First-principles data

When barium uranium telluride (BaU2Te5) (space group I4/mcm) is calculated with r2SCAN+rVV10, the ΔE to next VB (same spin) is 0.10 eV.